Computed values

An O atom (neighbours Zn at 1.97 Å (which has 4 O), Zn at 2.04 Å (3 O), Zn at 2.07 Å (4 O), In at 2.13 Å (5 O); 2.78 Å from the defect) at an O vacancy (charge 0; the missing O was bonded to 1 Ga and 2 Zn; nearest metals Zn at 1.6 Å, Ga at 1.7 Å, Zn at 1.8 Å, Zn at 2.7 Å and Zn at 3.3 Å) in amorphous form of InGaZnO4 (1 eV broadening, energy scale calibrated to ZnO's measured peak) was studied in r²SCAN with half a core hole (remark: such values missed their lab check; a learned potential made the glass), where its rising-edge energy at 0.25 Mb in the O K-edge absorption spectrum equals 531.94 eV, its centre of gravity of the oxygen K-edge X-ray absorption spectrum over 528–548 eV equals 538.52 eV, its O K-edge XAS peak position (1st of 4 peaks) equals 534.9 eV, its O K-edge XAS peak position (peak 2 of 4) equals 537.0 eV, its energy of the 3rd of 4 absorption maxima at the oxygen K edge equals 543.6 eV and its O K-edge XANES peak energy (peak 4 of 4) equals 545.3 eV.